Compound; Symmetry; Functional; Result; lab value
MgEu2; I4/mcm; GGA-PBE; volume 37.2 Å³ per atom; -
KLiZnCl4; I-4; a learned potential, harmonic, on a structure that the potential relaxed and DFT didn't; "lowest optical phonon at Γ (negative if imaginary) by a learned potential 76 cm⁻¹; highest phonon at Γ without the LO shift by a learned potential 358 cm⁻¹; lowest phonon among the waves that double the cell (negative if imaginary) by a learned potential 46 cm⁻¹; most imaginary phonon (negative, or 0 if there is none) by a learned potential 0 cm⁻¹; top of the phonon spectrum by a learned potential 402 cm⁻¹; mean phonon frequency by a learned potential 172 cm⁻¹"; -
CuLuP2Se6; P31c; HSE; computed least direct gap 2.57 eV; -
Np2Li7N6; Cmmm; PET-OMat, harmonic (on a structure that the potential relaxed and DFT didn't); "lowest optical phonon at Γ (negative if imaginary) by a learned potential 88 cm⁻¹; highest phonon at Γ without the LO shift by a learned potential 679 cm⁻¹; lowest phonon among the waves that double the cell (negative if imaginary) by a learned potential 19 cm⁻¹; most imaginary phonon (negative, or 0 if there is none) by a learned potential 0 cm⁻¹; top of the phonon spectrum by a learned potential 701 cm⁻¹; mean phonon frequency by a learned potential 324 cm⁻¹"; -
Hg13Mn2Li2O3; P2/m; r²SCAN; "density 11.02 g/cm³; cohesive energy 1.86 eV/atom; states at Fermi level 0.26 per eV per atom"; -
NiMg3O4; C2/c; r2SCAN+U; computed least direct gap 4.17 eV; -
WTiBa3O8; R3m; HSE; computed least direct gap 4.98 eV; -
Bi4GeTe7; P-3m1; r2SCAN+D4; "density 7.36 g/cm³; energy above competing phases 15 meV/atom"; density 7.638 g/cm³ (trigonal, calculated from X-ray cell)
Fe2Na3N4; P-1; r²SCAN; magnetic moment 0.00 μB per atom; -
InPt2Ca2; Immm; r²SCAN; "density 8.62 g/cm³; energy above competing phases 21 meV/atom; cohesive energy 4.55 eV/atom; states at Fermi level 0.43 per eV per atom"; -
Ar2K3F3; I4/mmm; HSE; computed band gap 7.03 eV; -
IrSeI; C2/m; r2SCAN+D4; "density 8.61 g/cm³; energy above competing phases 64 meV/atom"; -